Simulation summary

[r2SCAN+rVV10] SrReSi (P4/nmm): volume = 23.8 Å³/atom
[DFT-HSE06] Na₅HCl₄ (C2/m): computed band gap = 5.45 eV
[DFT-HSE06] silver(III) oxide (Fdd2), indium substitutional on silver (In(Ag)), substituted fraction x = 1/12 (remark: doubtful: it includes the strain energy of another functional's geometry): substitution energy = -4.16 eV
[r2SCAN+rVV10] Ti₂Ca₂BaH₁₄ (I4/mmm), neutral hydrogen vacancy (V(H)) (2-fold site), 38-atom supercell, elemental reference states: formation energy = 0.73 eV
[DFT-PBEsol] SrY2Te4 (Cmcm), (010) surface, 14.2 Å film: work function = 5.21 eV
[DFT-PBEsol] TiCoSi (P-62m), Cd substituting for Co, 1 in 9: substitution energy = 2.26 eV
[DFT-r2SCAN] Cu₂AuSbS₄ (I4̄2m), magnesium substitutional on gold (Mg(Au)), substituted fraction x = 1/4: lattice constant a = 5.534 Å, lattice constant c = 10.87 Å, mean distance from the doped site to its 4 nearest neighbours = 2.458 Å, change in volume per atom = 0.834 %
[PET-OMAD-S (machine-learned potential)] In₂ZnTi₉ (P4/mmm), neutral indium vacancy (V(In)), 24-atom supercell, elemental reference states: formation energy = 3.06 eV
[DFT-r2SCAN] Co₅MoTi₆ (Immm): density of states within about 0.4 eV of the Fermi level = 0.560 states/eV per atom, spin polarisation near the Fermi level = 53.21 %, largest spin moment on one atom = 1.337 μB
[SCAN] CaAs2 (P21/m): computed band gap = 0.00 eV
[DFT-HSE06] TiWO3 (C2/m), (100) surface, 15.6 Å film: computed band gap = 0.00 eV
[DFT-HSE06] TiZrSr₂O₆ (C2/m), barium substitutional on strontium (Ba(Sr)), substituted fraction x = 1/6 (remark: doubtful: it includes the strain energy of another functional's geometry): substitution energy = 0.14 eV
[DFT-HSE06] SnInNi₂ (Pmm2), neutral tin vacancy (V(Sn)) (site 2 of 3), 24-atom supercell, elemental reference states (remark: doubtful: it includes the strain energy of another functional's geometry): formation energy = 2.92 eV
[r2SCAN+SOC] Tl₂GeSe₃ (P1̄), sulfur substitutional on selenium (S(Se)) (site 2 of 3), substituted fraction x = 1/18 (remark: doubtful: it includes the strain energy of another functional's geometry): substitution energy = -0.09 eV
[DFT-PBEsol] SnPb₂S₂Te(112̄0) (P3̄m1), d_slab = 4.3 Å: computed band gap = 1.38 eV
[TASK] lithium azide (LiN₃) (C2/m), (010)-oriented surface, d_slab = 11.5 Å: electron affinity = 1.01 eV